{"formula": "GaIn6PAs6", "sg": "R3m, No. 160", "xc": "PET-OMAD-S (machine-learned potential)", "bulk modulus B [GPa]": 55}
{"formula": "Ca2Fe3CoSi2P2", "sg": "C2", "xc": "MACE-MPA-0 (machine-learned potential)", "bulk modulus B [GPa]": 106}
{"formula": "Mg3HgZn4Te8", "sg": "P3m1", "xc": "PET-MAD-S 1.6 (machine-learned potential)", "bulk modulus B [GPa]": 40}
{"formula": "MoHfTaP3", "sg": "R3, No. 146", "xc": "GGA-PBEsol", "bulk modulus B [GPa]": 197}
{"formula": "Y2SbSe", "sg": "P4/mmm, No. 123", "xc": "GGA-PBEsol", "bulk modulus B [GPa]": 74}
{"formula": "Ga2In2N3As", "sg": "P3m1, No. 156", "xc": "PET-MAD-S 1.6 (machine-learned potential)", "bulk modulus B [GPa]": 120}
{"formula": "ZrTiPd", "sg": "P4/nmm", "xc": "GGA-PBEsol", "bulk modulus B [GPa]": 143}
{"formula": "YTiAg4", "sg": "Cmmm", "xc": "GGA-PBEsol", "bulk modulus B [GPa]": 105}